DFT results

compound & method & remark & result \\
\hline
amorphous Ge$_{19}$S$_9$Te$_{72}$ & r2SCAN with HSE06's shift & a learned potential made the glass & refractive index at 1550 nm 4.130 \\
amorphous Sn$_{0.51}$Ge$_{0.29}$W$_{0.2}$O$_{2.2}$ & r2SCAN with HSE06's shift & a learned potential made the glass & theoretical Tauc gap 3.62 eV; refractive index at 633 nm 1.946 \\
amorphous Sb32Ge18Ga10S40 & r2SCAN with HSE06's shift & a learned potential made the glass & refractive index at 1550 nm 3.895 \\
amorphous Ge$_{35}$S$_{33}$Sb$_{32}$ & r2SCAN+rVV10 & a learned potential made the glass & density 4.644 g/cm³; Young's modulus 36.4 GPa; mean coordination 3.06; mean bond length 2.533 Å; formation energy -0.0494 eV/atom \\
amorphous Ag$_{15}$Ge$_{27}$S$_{58}$ & r2SCAN with HSE06's shift & a learned potential made the glass & refractive index at 1550 nm 2.443 \\
amorphous Si$_{0.74}$K$_{0.2}$Zr$_{0.06}$O$_{1.7}$ & r2SCAN with HSE06's shift & a learned potential made the glass & theoretical Tauc gap 5.73 eV; refractive index at 633 nm 1.509 \\
amorphous C$_{0.45}$B$_{0.26}$N$_{0.24}$Si$_{0.05}$ (2.987 g/cc) & r2SCAN+rVV10 & a learned potential made the glass & Young's modulus 449 GPa; mean coordination 3.57; mean bond length 1.554 Å; formation energy -0.0402 eV/atom; pressure 10 GPa \\
amorphous B$_{20}$Co$_{46}$Fe$_{29}$Ta$_5$ & r²SCAN & a learned potential made the glass & density 8.705 g/cm³; mean coordination 12.3; mean bond length 2.465 Å; formation energy -0.00422 eV/atom \\